DFT results

tetragonal SnGa₂Rh₅Ca₂ (space group P4/mbm) | DFT-r2SCAN | unscreened plasma frequency 2.70 eV | rms electron group velocity at EF 4.03 ×10⁵ m/s | ρλ 30.5 ×10⁻¹⁶ Ω m² | lowest plasma frequency ωp 2.41 eV | maximum plasma frequency 3.21 eV | resistivity × MFP along the best axis 21.6 ×10⁻¹⁶ Ω m²
CaIrSn (space group P4/nmm) | r²SCAN+rVV10 | unscreened Drude plasma energy 3.39 eV | minimum unscreened plasma energy over polarizations 2.91 eV | position of the lowest plasmon resonance 12.44 eV | absorptance averaged over the solar spectrum in the opaque limit 52 % | VLT (10 nm film) 30 % | hyperbolic window width 0.00 eV